When TiVW4N6 (titanium vanadium tungsten nitride) [Pm, #6] is calculated with TASK, the density of states within about 0.4 eV of the Fermi energy is 0.411 states/eV per atom.

When the V-W compound V2W [C2/m, #12] is calculated with r²SCAN, the density of states within about 0.4 eV of the Fermi energy is 1.112 states/eV per atom, the polycrystalline shear modulus in the Voigt-Reuss-Hill approximation is 73.51 GPa, the modulus of elasticity (Hill average) is 199.6 GPa, the Poisson's ratio ν_H in the Hill approximation is 0.358, the longitudinal wave velocity of the polycrystalline aggregate is 5.455 km/s and the transverse wave speed c_T in a polycrystalline solid is 2.567 km/s.

When a neutral v_{Sr} center in SrNiSn2Ge (strontium nickel tin germanide) [I4mm, #107] (25-atom cell) is calculated with r²SCAN, the density of states within about 0.4 eV of the Fermi energy is 0.382 states/eV per atom.

We ran LDA on Br5 Cl1 Ir1 Rb2 [I4mm, #107] and found that its density of states within about 0.4 eV of the Fermi energy is 0.824 states/eV per atom.

When a Si_{Sb} center (8-fold site) in Nb2AlSb3 (niobium aluminum antimonide) [P-4m2, #115] (1 in 24) is calculated with r²SCAN, the density of states within about 0.4 eV of the Fermi energy is 0.269 states/eV per atom.

We ran HSE06 on a Si_{C} center (next to 6 V) in Ta2Nb2V3C7 (tantalum niobium vanadium carbide) [R-3m, #166] (4.76% Si) and found that its density of states within about 0.4 eV of the Fermi energy is 0.358 states/eV per atom.

We ran r²SCAN on Ca2Ir3NiGe4 (calcium iridium nickel germanide) [C222, #21] and found that its density of states within about 0.4 eV of the Fermi energy is 0.528 states/eV per atom.

When a Ta_{Zr} center (8-fold site) in D88 Zr5Si3 (1 in 20) is calculated with SCAN+rVV10, the density of states within about 0.4 eV of the Fermi energy is 0.486 states/eV per atom.

We ran PBEsol on Nb3C (niobium carbide) [Pmmn, #59] and found that its density of states within about 0.4 eV of the Fermi energy is 0.573 states/eV per atom.

When a neutral v_{Bi} center in Hf-Ga-Bi compound Hf6GaBi2 [P-62m, #189] (27-atom cell) is calculated with HSE06, the density of states within about 0.4 eV of the Fermi energy is 0.460 states/eV per atom.

When C2 O1 Sc8 [C2/m, #12] is calculated with v2-sregTM, the density of states within about 0.4 eV of the Fermi energy is 1.031 states/eV per atom.

When a Fe_{Ti} center (site 2 of 2) in Zr4Ti3N7 (zirconium titanium nitride) [P-1, #2] (1 in 6) is calculated with HISS (remark: doubtful: the cells may be in different spin or electronic states, so their differences needn't come from the stated change), the density of states within about 0.4 eV of the Fermi energy is 0.173 states/eV per atom, the spin polarization near E_F is 4.24 % and the total spin moment m_s of the cell is 3.052 μB.

When a neutral Pd interstitial in PdNiCuIn2 [P3m1] (30-atom cell) is calculated with LDA, the density of states within about 0.4 eV of the Fermi energy is 0.438 states/eV per atom.

When Hf substituting for Sr in SrCa2Cu2 [P4/mbm] (1 in 6) is calculated with r²SCAN, the density of states within about 0.4 eV of the Fermi energy is 0.682 states/eV per atom.

When the Mn-Fe-Co compound MnFe6Co [I4/mmm, #139] is calculated with PBEsol, the density of states within about 0.4 eV of the Fermi energy is 1.057 states/eV per atom, the spin polarization near E_F is 32.39 % and the max. atomic spin moment m_s is 2.234 μB.

We ran GAM on a neutral v_{Pt} center (12-fold site) in YPt3P (yttrium platinum phosphide) [Pm, #6] (30-atom cell) and found that its density of states within about 0.4 eV of the Fermi energy is 0.534 states/eV per atom.